According to r2SCAN+rVV10, trigonal Y₂SbBr₂ (space group #164) has a mean atomic volume of 30.5 Å³ per atom.
At the r2SCAN meta-GGA level, tetragonal VCu₅Al₂ (space group #123) shows an enthalpy of formation of -0.15 eV atom⁻¹.
At the r2SCAN meta-GGA level, Mn3Ga (space group P4mm) shows a ρλ figure of merit along the worst transport axis of 20.8 ×10⁻¹⁶ Ω m².
According to r2SCAN+SOC, trigonal SrTaSbO₆ (space group #163) has a hole-band spin splitting of 0.00 meV, a linear spin-splitting coefficient for holes of 0.00 eV Å, a spin-splitting energy ΔE (CB) of 0.00 meV and a conduction-band spin-splitting coefficient α of 0.00 eV Å.
At the r2SCAN+rVV10 level, monoclinic RbCu₂(CN)₃·H₂O (space group #14) shows an effective mass of holes in the [10−1] direction of 1.7 mₑ, a hole effective mass along the b axis of 2.0 mₑ and a hole mass mh at 29 degrees from [101] of 46 mₑ.
At the r2SCAN meta-GGA level, RbCuC2 (space group P4/mmm) shows an E_above_hull of 271 meV/atom, a cohesive energy of the solid of 4.73 eV atom⁻¹ and a crystal density of 2.89 g/cc.
According to r2SCAN+rVV10, C15H9BrClN2O3Re (space group P-1) has a Bader volume averaged over N sites of 11.9 Å^3, a Bader volume averaged over H sites of 6.3 Å^3, a Bader volume averaged over Re sites of 14.0 Å^3, a Bader volume averaged over C sites of 10.6 Å^3, a Bader volume averaged over O sites of 19.3 Å^3 and a Bader volume averaged over Br sites of 39.3 Å^3.
According to r2SCAN meta-GGA, orthorhombic CaNiGa (space group #62) has a hyperbolic bandwidth of 0.00 eV and an average interband ε₂ between 800 and 2500 nm of 36.
At the r2SCAN+rVV10 level, Cs3Rb(SeO3)2 (space group P-3m1) shows a mean atomic volume of 23.2 Å³ per atom.
At the r2SCAN+rVV10 level, tetragonal Cs₂RuBr₅Cl (space group #107) shows an electron density-of-states effective mass of 13 mₑ, an effective density of states in the conduction band at 300 K of 1.2e+21 cm^-3, a gap to the next-higher conduction band in the same spin channel of 0.00 eV, a hole effective mass of 3.1 mₑ, a hole DOS effective mass of 3.8 mₑ and a valence-band effective DOS at 300 K of 1.9e+20 cm^-3.
According to r2SCAN+SOC, Sr7H12Cl2 (space group P-6) has a hole-band spin splitting of 0.00 meV and a spin-splitting energy ΔE (CB) of 18 meV.
According to r2SCAN meta-GGA, monoclinic ordered Ni₂Ga₀.₅Al₀.₅ (space group #12) has an unscreened Drude plasma energy of 5.52 eV, an unscreened plasma energy (minimum over polarisation directions) of 5.28 eV, an energy of the lowest plasmon mode of 18.12 eV, a LSPR quality factor −ε′/ε″ (λ = 633 nm) of 0.51, an absorptance averaged over the solar spectrum in the opaque limit of 37 % and a visible light transmission (VLT) through a 10 nm film of 37 %.
According to r2SCAN meta-GGA, monoclinic Mg₂Ni₂In₃ (space group #12) has a CIELAB lightness of 80, a CIE a* of 3, a yellowness (b*) of -1 and a C*ab of 3.
According to r2SCAN meta-GGA, titanite-type CaGe₂O₅ (space group #15) (remark: elastically unstable) has a single-crystal elastic constant C44 of 17.0 GPa, a single-crystal elastic constant C55 of 92.0 GPa, a single-crystal elastic constant C66 of 55.7 GPa, a single-crystal elastic constant C15 of 45.7 GPa, a single-crystal elastic constant C25 of 10.2 GPa and a single-crystal elastic constant C35 of -3.6 GPa.
According to r2SCAN meta-GGA, orthorhombic ZnIn₈Bi₂ (space group #71) has a minimum Zn–In interatomic distance of 2.90 angstrom, a NN In–In separation of 3.03 angstrom and a minimum In–Bi interatomic distance of 3.19 angstrom.
According to r2SCAN meta-GGA, trigonal ScTiRuO₆ (space group #163) has a K/G of 2.08, a longitudinal wave velocity of 7.97 km s⁻¹, a vt of 4.32 km s⁻¹, an average sound velocity of 4.82 km s⁻¹, a Debye temperature of 643 K and a glass limit of κ_lat of 1.9 W m⁻¹ K⁻¹.